With TASK, we obtain for interstitial H near the interface of SiO2 on Si0.75Ge0.25(110) strained to Si (4.3 Å into the amorphous SiO2 from interface 1, bonded to 1 Si at charge +1, bonded to 1 Si at charge -1) (remark: one site in one model; its rebonding leaves an atom further out short of a bond; the same calculation in HSE06 missed its lab check) an effective correlation energy U (charge 0) of -2.70 eV.

With GGA-PBEsol, we obtain for Co diffusion along the Σ13 (431)[-111] symmetric tilt grain boundary in fcc Cu (remark: the same calculation in r2SCAN missed its lab check; may depend on the cell's width) an activation energy in the easiest direction minus the bulk's of -0.85 eV and an activation energy in the easiest direction minus the bulk's, plus the segregation energy of -0.83 eV.

With r²SCAN, we obtain for interstitial bromine diffusion in iridium monosilicide (Pnma, orthorhombic) (at the energy minimum Br displaces one Si atom and sits on its lattice site) (remark: not checked against measurements; the lowest interstitial has a host atom off its site, which may take a high barrier to reach; the small cell strains the interstitial, raising its energy; the small cell strains the saddle, raising its energy) a migration barrier for diffusion along [010] (without zero-point energy) of 1.53 eV and a migration barrier for diffusion along [010] (with zero-point energy) of 1.52 eV.

Calculations on the removal of one surface atom as GeH(g) on 14.4 O per nm² adsorbed on fully H-capped Ge(111) (one H on every topmost Ge) (1.25 nm^2 surface supercell) with r2SCAN+rVV10 (remark: not checked against measurements; a rebuilt layer, which a real surface needn't reach; an upper bound) yield a removal energy (at the easiest site found, with any ligands taken from the surface) of 4.63 eV.

Calculations on diffusion of the interstitial B in bulk C11b WSi2 with RPBE (remark: not checked against measurements) yield a migration barrier of 1.38 eV.

Calculations on Al on Hf's site next to Y on Zr's site in HfZrO4 (Pc) (polar orthorhombic phase, Hf and Zr in alternate (001) planes, charge -2, atom: Al with 6 O at 1.86 to 2.11 Å, part of the defect) with PBEsol ΔSCF on r2SCAN geometries (remark: such values missed their lab check, which had only other elements) yield a core-level Al 2p binding-energy shift (relative to Al on Hf's site at charge -1) of -0.19 eV.

Calculations on gaseous imidazole with binary-encounter-Bethe (BEB) theory on G0W0 levels//ωB97X-D3(BJ) (remark: not checked against measurements) yield an electron energy at the peak of the ionization cross section of 77 eV.

With RPBE//rev-vdW-DF2, we obtain for AlCl3 on the Al/Cu-terminated (101) facet of the θ phase of CuAl2 (remark: the same calculation in rev-vdW-DF2 missed its lab check) an adsorption energy (negative if bound) of -0.78 eV and a formation energy (against Al(s), HCl(g) and H2(g)) of -3.67 eV.

Calculations on an interstitial Ir atom in normal-density a-SiO2 generated by bond switching (q = 0 e, averaged over the simulation cells) with r²SCAN (remark: not checked against measurements; the glass is a bond-switching model) yield a barrier to migrate 10 Å from its lowest site of 2.21 eV.

With HSE, we obtain for the Li(i)–Sn(Hf) pair in monoclinic hafnium dioxide (lowest-energy configuration for each charge state) (remark: not checked against measurements) a transition level above the valence band top at a hydrostatic volume change of -1.5% (+1/-1) of 4.415 eV, a transition level above the valence band top at a hydrostatic volume change of +1.5% (+1/-1) of 4.162 eV, a transition level above the valence band top at -2% biaxial strain in the (001) plane (+1/-1) of 4.602 eV, a transition level above the valence band top at +2% biaxial strain in the (001) plane (+1/-1) of 3.999 eV, a transition level above the valence band top at -1% strain under uniaxial stress along [100] (+1/-1) of 4.339 eV and a transition level above the valence band top at +1% strain under uniaxial stress along [100] (+1/-1) of 4.218 eV.

With binary-encounter-Bethe (BEB) theory on Hartree-Fock orbitals with an ωB97M-V threshold, we obtain for gaseous InCl(AsH3) (name: (arsine)chloroindium) (remark: this method missed its lab check) a peak total electron-impact ionization cross section of 12.8 Å².

Calculations on the reaction MoBr4* → MoBr3* + Br* on Mo(110) precovered with 10.7 CO per nm² (1.12 nm² cell) with harmonic transition-state theory on optB88-vdW//rev-vdW-DF2 (remark: the same calculation in rev-vdW-DF2 missed its lab check on clean surfaces' barriers; any barrier to entering the layer is left out; may be too fast, as any rise to the separated fragments isn't counted) yield a log10 of the reaction probability per collision from the gas (300 °C, if the layer doesn't block it) of 0.0.

With ωB97M-V//ωB97X-D3(BJ), we obtain for the gas-phase dissociative ionization e⁻ + BMe3(PMe3) → BMe3⁺ + PMe3 + 2 e⁻ (remark: not checked against measurements) a thermochemical threshold energy at 0 K of 10.45 eV.

With HSE06 on r2SCAN geometries, we obtain for an O atom (bonded to 3 Ga; 2.75 Å from the defect) at an O vacancy holding one H (charge -1; as H on metal; the missing O was bonded to 2 Ga and 1 Zn; nearest metals Ga at 1.7 Å, Ga at 2.0 Å, Zn at 2.2 Å, Ga at 3.6 Å and Ga at 3.6 Å) in gallium zinc oxide (amorphous, 1 Ga per 1 Zn) (remark: such values missed their lab check; a learned potential made the glass; metals trap two of the electrons) a quadrupole coupling C_Q of ¹⁷O of 5.69 MHz.

With RPBE//rev-vdW-DF2, we obtain for the reaction Ni(CH2CHCH2)(Cp)* → Ni(Cp)* + CH2CHCH2* on Ni/Si-terminated NiSi(111) precovered with 1.9 (Cp) per nm² (cell cross-section 1.54 nm^2) (remark: DFT didn't follow the whole path) an activation barrier from the adsorbed reactant of 0.14 eV and an energy of the transition state relative to the gas-phase reactant of -0.07 eV.

Calculations on Zr(Al) in wurtzite aluminum nitride (P6_3mc, hexagonal) (charge -1, spin 1, about C3v symmetry, nucleus: Al with 4 N at 1.89 to 1.92 Å, 4.58 Å from the atom with the most spin) with HSE yield a quadrupole coupling eQVzz/h of ²⁷Al of 2.77 MHz, a field-gradient asymmetry η of 0.00, a net spin on the atom (in its Voronoi cell) of 0.011 electrons, a net s spin on the atom (in its PAW sphere) of -0.001 electrons and a net d spin on the atom (in its PAW sphere) of 0.003 electrons.